Computed values

[MACE-MPA-0 (machine-learned potential)] strontium calcium silicide (SrCaSi₄) (I-4m2, tetragonal): volume = 21.6 Å³/atom
[DFT-PBEsol] Cu3BiSe4 (Pmn21): volume = 22.7 Å³/atom
[DFT-r2SCAN] Ag₂Te₂O₇ (Imma, orthorhombic): volume = 12.8 Å³/atom
[DFT-r2SCAN] calcium magnesium carbide (CaMgC₃) (Pmn2₁, orthorhombic): volume = 14.6 Å³/atom